Calculated properties

With rev-vdW-DF2, we obtain for CO adsorbed on Mo(110) precovered with 7.1 CO per nm² (1.12 nm² cell) a net Bader charge on the adsorbate of -0.63 e, a work function change on adsorption of -0.06 eV and a highest harmonic wavenumber of the adsorbate of 1722 cm-1.
Calculations on O$_2$ adsorbed on O-precovered Ru(0001) with 9.8 O atoms per nm² (slab cell with a surface area of 1.02 nm²) with rev-vdW-DF2 yield a net Bader charge on the adsorbate of -0.77 e, a work function change on adsorption of 0.23 eV and a highest harmonic wavenumber of the adsorbate of 700 cm-1.